| Compound | Space group | Theory | Remark | Energy of mixing from RhAgCu5Al and RhAgCu5Ta in the Pmm2 structure [meV/atom] |
|---|---|---|---|---|
| Rh2Ag2Cu10TaAl | Fmm2 | r2SCAN-L | doubtful: it includes the strain energy of another functional's geometry | 15.51 |